First-principles data

* amorphous In-Zn oxide (In:Zn = 1:5), O atom (bonded to 4 Zn; 2.54 Å from the defect) at an O vacancy (charge +2; the missing O was bonded to 2 In and 2 Zn; nearest metals Zn at 2.0 Å, In at 2.4 Å, Zn at 2.6 Å, In at 2.9 Å and Zn at 3.3 Å): HSE06 on r2SCAN geometries (remark: such values missed their lab check; a learned potential made the glass) ¹⁷O C_Q 2.21 MHz
* AlN (F-43m), stretched along [100], otherwise unconstrained: r2SCAN (remark: past the first instability in r2SCAN) minimum eigenvalue of the acoustic tensor at 22.5% tensile strain -2.2 GPa, minimum eigenvalue of the acoustic tensor at 25% tensile strain -5.2 GPa, minimum eigenvalue of the acoustic tensor at 40% tensile strain -33.8 GPa
* aqueous [Ce(C5H7O2)(H2O)6]³⁺, square antiprismatic, singlet, ligand bound by 2 carbonyl O; ligand, in any protonation state: acetylacetonate: ωB97M-V/SMD//B3LYP-D4 with no outer waters Wiberg bond order from Ce to the ligand's carbonyl O 0.81, lowest Ce–O(H2O) WBI 0.38, max. WBI(Ce–OH2) 0.41
* θ-TaN(0001), with a full layer of NH in the places of the next N, C atom (in C3H9Si; bonded to 3 H and Si; one of 3 alike) of the adsorbed product of the step N-H* + SiMe3(NMe2) → N-SiMe3* + HNMe2, coverage = 1.12/nm2: RPBE ΔSCF on r2SCAN+rVV10 geometries (remark: its lab check passed, but had no case like this; an idealized termination; the program warned about the relaxation's electronic state; the slab is probably too thin, so it may be 0.4 eV off; the product may have lower forms; the hole is probably overscreened in this small cell) C 1s core-level binding energy relative to EF (calibrated against one experimental peak) 284.62 eV
* the aqueous cleavage of the Si-N bond of Si(NH2)F2-NHSiH3 (a cluster model of silicon nitride) by HF with H3PO4, 3 further explicit waters, etchant at 1 mol/L, its parts already together, associative path: LC-ωPBE-D3(BJ)/SMD//B3LYP-D4 (remark: this method missed its lab check; probably overstates the barrier, as another protonated group would leave first; ωB97M-V's Si-N barriers are far below those from measured etch rates) Gibbs free energy barrier at 25 °C (largest rise from the reactants or any preceding minimum) 89.0 kJ mol⁻¹, log10 of the Eyring rate constant per bond (s⁻¹) at 25 °C and 1 M preassociated etchant -2.8
* polar orthorhombic (Pca21) Hf0.5Zr0.5O2 with Ca on 3.12% of the cation sites and W on 3.12% of the cation sites, stress-free cell, one SQS of composition Hf15Zr15CaWO64, uniform +P to -P reversal, polar ↔ spacer layers: PBEsol (remark: the same calculation in r2SCAN+rVV10 missed its lab check; real films switch at far lower fields) intrinsic Ec from the steepest slope of the path (forward) 12.0 MV/cm, intrinsic switching field from the maximum slope of the energy path, backward 10.2 MV/cm
* amorphous SiO2 with 1.4 free OH groups per nm², one impact of a neutral 50 eV Ar atom, 30° off-normal incidence, trajectory 1.65 Å from O 0.6 Å beneath the top and 1.90 Å from Si 1.2 Å beneath the top, 0 K substrate: r2SCAN+rVV10 on r2SCAN geometries (remark: not checked against measurements; one trajectory, not a mean; a learned potential made the glass) post-impact energy of the relaxed slab and all species leaving it, kinetic energy excluded, with respect to the original slab and the isolated projectile 4.77 eV
* Si on Ga's site with added H near the interface of SiO2 on the polar faces of GaN, Ga-face GaN(0001)/SiO2, interface no. 1, 3.3 Å on the GaN side: TASK (remark: one site in one model; shallow levels aren't counted; its depth differs with its charge) stable charge state at the VBM of GaN 2 e, favored charge state under n-type-limit conditions, EF = EC of GaN 0.00 e
* surface reaction HCN_ads → CH_ads + N_ads on tetragonal MoSi2(110) terminated by both Mo and Si atoms: RPBE//rev-vdW-DF2 forward activation barrier from the adsorbed reactant 1.39 eV, Ea,app (from the gas-phase reactant) -0.08 eV
* SiH2I2* on Co/Si-terminated CoSi(100) precovered with 20.5 Co*/nm², 1.17 nm² of surface per periodic cell: optB88-vdW//rev-vdW-DF2 (remark: the same calculation in rev-vdW-DF2 missed its lab check on clean surfaces; an adsorbed state may be short-lived; it may split as it lands; an adsorbate has partly split; it binds differently on the clean surface) adsorption energy difference from the bare surface (positive if weaker) 0.93 eV
* R3m InGaZnO4 with S substituted for 1.56% of the O atoms (7.7×10²⁰ cm⁻³), separate Ga and Zn layers, neutral dopants (periodic supercell), site neighbored by 1 Ga and 3 Zn, pristine r2SCAN lattice, site symmetry 3m, spin-orbit coupling excluded: r2SCAN (remark: not checked against measurements; another form is close in energy, and other methods may prefer it) doping-induced shift of the lowest sublevel of the split valence band edge -0.170 eV, spectral weight of the lowest VBM-derived level 43 %, doping-induced shift of the second-lowest VBM-derived level 0.205 eV, spectral weight of the second-lowest VBM-derived level 50 %
* Ge dangling bond (backed by three Ge) with added F near the interface of GeO2 on Ge(001) (model 2), distance from interface 2 into the Ge: 0.0 Å: HISS (remark: one site in one model; shallow levels aren't counted; a lower structure may be missing) q for all EF within the Ge band gap 0.00 e